Formula  Case  Theory  Remark  Result
zincblende Si<sub>0.5</sub>Ge<sub>0.5</sub>  vacancy–H complex (V<sub>Si</sub>–H<sub>i</sub>), an ordered alloy, charge -1, C3v symmetry, atom: the defect's H, with 1 Ge as neighbours  DFT (r2SCAN)  the ground state's spin is unsure; another spin is lower in r2SCAN  maximum eigenvalue of the atom's 3×3 on-site Hessian block (all other atoms frozen) 15.2 eV/Å²; self-force constant along the middle principal axis with the rest of the lattice frozen 1.03 eV/Å²; on-site force constant along the softest direction (all other atoms fixed) 0.96 eV/Å²; ΔZPE (H − D, harmonic approximation) 55 meV
germanium (Ge)  interstitial C, at the measured lattice, charge 0, Cs symmetry, atom: the defect's C, with 3 Ge as neighbours  DFT (r2SCAN)  the ground state's spin is unsure  maximum eigenvalue of the atom's 3×3 on-site Hessian block (all other atoms frozen) 22.1 eV/Å²; self-force constant along the middle principal axis with the rest of the lattice frozen 22.0 eV/Å²; on-site force constant along the softest direction (all other atoms fixed) 2.60 eV/Å²
alpha-quartz silicon dioxide  C–F complex (C<sub>O</sub>–F<sub>i</sub>), charge +1, C1 symmetry, atom: the defect's F, with 1 C as neighbours  DFT (r2SCAN)  -  maximum eigenvalue of the atom's 3×3 on-site Hessian block (all other atoms frozen) 53.2 eV/Å²; self-force constant along the middle principal axis with the rest of the lattice frozen 5.90 eV/Å²; on-site force constant along the softest direction (all other atoms fixed) 2.37 eV/Å²
monoclinic hafnium dioxide  F substitutional on O, charge -1, at a 3-fold site of O, C1 symmetry, atom: the defect's F, with 3 Hf and 2 O as neighbours  DFT (r2SCAN)  -  maximum eigenvalue of the atom's 3×3 on-site Hessian block (all other atoms frozen) 13.7 eV/Å²; self-force constant along the middle principal axis with the rest of the lattice frozen 8.56 eV/Å²; on-site force constant along the softest direction (all other atoms fixed) 3.29 eV/Å²